DFT results

According to DFT (r2SCAN), CoNiBe2 in Fm-3m (spin-orbit: if heavy) has a phonon-limited resistivity at 300 K along the most conductive direction (r2SCAN, with any spin-orbit correction) of 3.37 μΩ cm, a maximum-to-minimum directional resistivity ratio from r2SCAN with any spin-orbit coupling correction of 1.00, a phonon-limited resistivity at 77 K from the Ziman formula (r2SCAN, including any spin-orbit correction) of 0.25 μΩ cm, a temperature coefficient of the phonon-limited resistivity at 300 K (r2SCAN, with any spin-orbit correction) of 0.446 % per K, an electron Drude lifetime τD at T = 300 K from r2SCAN, with spin–orbit correction if any of 39.5 fs and a ħω_p (r2SCAN, incl. any SOC correction) of 6.06 eV.
According to r2SCAN+D4, AuCl in P3221 has a net magnetic moment μ of 0.00 Bohr magnetons per atom.